First-principles data

| Crystal | Symmetry | Case | Theory | Lattice parameter a [Å] | Cell parameter along the c axis [Å] | Crystallographic density Dx [g/cc] | Average nearest-neighbour interatomic distance [Å] | Shortest bond length from S to its first coordination sphere [Å] | Distance from S to its farthest first-shell neighbor [Å] |
|---|---|---|---|---|---|---|---|---|---|
| Hf3S3Te2Se | P31m | +1% uniaxial strain along [11-20] | PBE+D3(BJ) | 6.440 | 6.169 | 7.198 | 2.623 | 2.530 | 2.547 |